Simulation summary

An O atom (bonded to 3 Ga; 2.73 Å from the defect) at an O vacancy holding one H (charge +1; as H on metal; the missing O was bonded to 3 Ga; nearest metals Ga at 1.8 Å, Ga at 2.0 Å, Ga at 2.0 Å, Zn at 3.2 Å and Ga at 3.4 Å) in amorphous gallium-zinc oxide (5:1 Ga:Zn) was studied in DFT (r2SCAN) (remark: not checked against measurements; a learned potential made the glass; includes a lasting rearrangement of the glass; without the cell's charged background, about 0.2 eV higher per unit of positive charge; with the core hole its sign may differ), where its initial-state O 1s binding-energy shift (relative to its element's mean in the defect-free film) equals 0.43 eV and its initial-state O 1s binding-energy shift (relative to the same atom without the defect) equals 0.42 eV.

Within DFT (r2SCAN), an O atom (bonded to 3 Ga; 3.88 Å from the defect) at interstitial H (charge -1; as H on metal; nearest metals Ga at 1.6 Å, Ga at 2.0 Å, Ga at 2.4 Å, In at 3.1 Å and Ga at 3.2 Å) in amorphous indium-gallium oxide (1:5 In:Ga) (remark: not checked against measurements; a learned potential made the glass; usually not the lowest form at this charge; without the cell's charged background, about 0.2 eV higher per unit of positive charge; with the core hole its sign may differ) is found to have an initial-state O 1s binding-energy shift (relative to its element's mean in the defect-free film) of -0.11 eV and an initial-state O 1s binding-energy shift (relative to the same atom without the defect) of -0.06 eV.